Crystal, Symmetry, Method, Enthalpy of formation [eV atom⁻¹], lab value
Zr7B10S2, P-3m1, DFT (r2SCAN), -1.20, -
Mg4PtCu, "I422, #97", DFT (r2SCAN), -0.43, -
BaXeF8, P422, r2SCAN+rVV10, -1.82, -
Mg13GeO12, "R-3m, #166", DFT (r2SCAN), -2.73, -
Po2Te, "P-3m1, #164", DFT (r2SCAN), 0.01, -
SnTa2MoS6, P6322, DFT (PBEsol), -1.04, -
Cs2YReN4, "P2_1/m, #11", DFT (r2SCAN), -0.89, -
YHg2, "P6/mmm, #191", DFT (r2SCAN), -0.49, -
zinc-blende aluminum arsenide, "F-43m, #216", HSEsol, -0.61, formation enthalpy -116.32 kJ/mol (298.15 K)
Dy6MgSc2HfSe11S3, "P2/m, #10", r2SCAN+rVV10, -2.05, -
Zr3TiSn4O12, "R3m, #160", hybrid DFT (HSE06), -2.46, -
RbKTe2, Pbam, r2SCAN+rVV10, -0.99, -
Na4Li2GeSbS2, "P4_2/mcm, #132", vdW-DF3-opt2, -0.78, -
Cu3BO3, R-3c, DFT (r2SCAN), -1.16, -
Li5Sr2Mg2O2F9, P21/m, DFT (r2SCAN), -3.42, -
bismuth niobate (BiNbO4), "C2/c, #15", DFT (r2SCAN), -2.29, -